crystal, case, method, remark, result
4H-SiC (P63mc) with Be on 6.25% of the C sites (3.0×10²¹ cm⁻³), "periodic array of neutral dopants, site beside 4 Si (quasi-cubic), at the undoped r2SCAN lattice, site symmetry 3m, no spin-orbit coupling", DFT (r2SCAN), "not checked against measurements; another form is close in energy, and other methods may prefer it; the valence band edge is ill-defined", "computed average energy of the lowest minority-spin dopant band in the gap above the VB edge 0.18 eV; computed E_IB,bottom − E_V for the lowest minority-spin impurity band in the gap -0.65 eV; computed E_top − E_VBM of the lowest minority-spin in-gap impurity band 0.90 eV; occupancy of the lowest minority-spin impurity band in the band gap 100 %; percentage of the lowest minority-spin impurity band in the gap residing on Be 25 %; share of the lowest minority-spin intragap impurity band carried by the host atoms adjacent to the Be dopant 34 %"
4H-SiC (P63mc) with Be on 2.78% of the C sites (1.3×10²¹ cm⁻³), "periodic array of neutral dopants, site beside 4 Si (quasi-cubic), at the undoped r2SCAN lattice, site symmetry 3m, no spin-orbit coupling", LAK on r2SCAN geometries, "not checked against measurements; another form is close in energy, and other methods may prefer it; the valence band edge is ill-defined", "computed average energy of the lowest minority-spin dopant band in the gap above the VB edge 0.85 eV; computed E_IB,bottom − E_V for the lowest minority-spin impurity band in the gap 0.72 eV; computed E_top − E_VBM of the lowest minority-spin in-gap impurity band 0.99 eV; occupancy of the lowest minority-spin impurity band in the band gap 95 %; percentage of the lowest minority-spin impurity band in the gap residing on Be 28 %; share of the lowest minority-spin intragap impurity band carried by the host atoms adjacent to the Be dopant 30 %"
"Cd-doped Si (Fd-3m, 3.12 at.% substitutional Cd, 1.5×10²¹ cm⁻³)", "periodic neutral impurities, r2SCAN lattice of the undoped host, spin-orbit coupling neglected", HSE06 on r2SCAN geometries, not checked against measurements; its carriers are neither clearly free nor bound; the valence band edge is ill-defined, "computed average energy of the lowest minority-spin dopant band in the gap above the VB edge 0.14 eV; computed E_IB,bottom − E_V for the lowest minority-spin impurity band in the gap -0.17 eV; computed E_top − E_VBM of the lowest minority-spin in-gap impurity band 0.92 eV; occupancy of the lowest minority-spin impurity band in the band gap 75 %; percentage of the lowest minority-spin impurity band in the gap residing on Cd 20 %; share of the lowest minority-spin intragap impurity band carried by the host atoms adjacent to the Cd dopant 36 %"